Calculated properties

| compound | symmetry | system | theory | remark | result |
|---|---|---|---|---|---|
| TiPt8 | I4/mmm, tetragonal | substitutional Li on the Pt site (next to 11 Pt and 1 Ti), Li doping level: 12.5% | HSE12s | - | density of states within about 0.4 eV of the Fermi energy 0.401 states/eV per atom |
| HgGa4P4Se (11-20) | R3m, rhombohedral | 7.8 Å thick layer | TM | doubtful: it includes the strain energy of another functional's geometry | surface formation energy 0.65 J/m2 |
| 3R β-CuCNS | R3m, rhombohedral | substitutional Se on the S site, 1/8 substitution | PBEsol | - | energy of substitution 0.59 eV |
| Bi3Te2Se2 (110) | C2/m, monoclinic | 12.5 Å thick layer | r²SCAN | - | average nearest-neighbor distance ⟨d_NN⟩ 2.875 Å; slab thickness d between the centres of the outermost atoms 11.10 Å; min. internuclear distance 2.736 Å |
| ZrPtSi (10-10) | P-62m, hexagonal | 20.8 Å thick layer | PBEsol | - | surface formation energy 2.32 J/m2 |
| Ba5Sr2Au2 (11-20) | P-3m1, trigonal | 4.5 Å thick layer | PBEsol | - | surface formation energy 0.44 J/m2 |
| In3Se4 | - | neutral vacancy on the In sublattice (6-fold site) in a sheet, 28 atoms/cell | r²SCAN | doubtful | work function 5.74 eV |
| Eu2O2S (11-20) | P-3m1, trigonal | 7.7 Å thick layer | HSE06 | - | ionization energy 4.84 eV |
| VFePtPd (100) | I-4m2, tetragonal | 3.8 Å thick layer | r²SCAN | - | magnetization M 1.49 μB per atom |
| InAl3As3Sb | P3m1, trigonal | neutral Sb-on-As antisite defect (next to 4 Al), 32-atom supercell, referenced to the pure elements | LDA | doubtful: it includes the strain energy of another functional's geometry | energy of formation 0.48 eV |
| CaLaZn (100) | I4mm, tetragonal | 7.2 Å thick layer | r²SCAN | - | surface formation energy 0.86 J/m2 |
| InGa5Se5S | Cm, monoclinic | 2D sheet, 1L | HISS | doubtful | electron effective mass m* 0.19 m₀ |
| CsLaTe2 | P6_3/mmc, hexagonal | neutral Te interstitial, 32 atoms/cell | r²SCAN | - | displacement d_max of the most displaced host atom 3.079 Å |
| Pt2Si | I4/mmm | - | MN12-SX | - | density of states within about 0.4 eV of the Fermi energy 0.209 states/eV per atom |
| NbMoCo2Si2 | Pmn2_1, orthorhombic | - | PBEsol | - | density of states within about 0.4 eV of the Fermi energy 0.634 states/eV per atom; mixing enthalpy with respect to Pnma NbCoSi and Pnma MoCoSi -4.544 meV/atom |
| Fe4CoSi (101) | P4/mmm, tetragonal | 10.6 Å thick layer | r²SCAN | - | density of states within about 0.2 eV of the Fermi energy 0.494 states/eV per atom; spin polarization near the Fermi level -27.44 %; maximum site-projected spin moment 3.127 μ_B |